DFT results

At the vdW-DF3-opt1 level, the (100) monoclinic BaSF surface (C2/m, No. 12) (5.9 Å film) shows an ionization potential of 3.60 eV.
At the DFT-HSE06 level, the (100) surface of Cu2InAlS4 (I-42m) (10.8 Å film) shows an ionization potential of 5.41 eV.